Calculated properties

## Cl6HgSi in R-3
PBEsol results
effective mass of electrons: 0.43 m_e

## F6LiRb2Rh in Fm-3m
HSE06 results
effective mass of electrons: 2.46 m_e

## ZrPtS4 in P2/m, +2% biaxial strain in the (100) plane
GLLB-SC results
effective mass of electrons: 0.46 m_e

## C18H15ClF3NO in P1
TASK results
remark: doubtful
effective mass of electrons: 2.84 m_e